Calculated properties

formula  symmetry  system  theory  result
Sc3PtGa5  #189  -  r²SCAN  ab-plane electron-phonon resistivity at room temperature 36.65 μΩ-cm; 300 K lattice-scattering resistivity along c 19.02 μΩ-cm; electron-phonon coupling constant λ 0.161; 300 K electron mean free path 12.63 nm
InAl3P3Bi  #156  at 3 GPa  N12  mean density of states in a window of roughly ±0.2 eV centred on E_F 0.124 states/eV per atom